MACE-MPA-0 (machine-learned potential) run on Mg₂HgZnSe₄ (P4mm, #99) (remark: doubtful: it relaxed to a cell whose proportions differ from the given one's by over 8%; without LO-TO splitting) finished: highest zone-center phonon frequency = 241 cm-1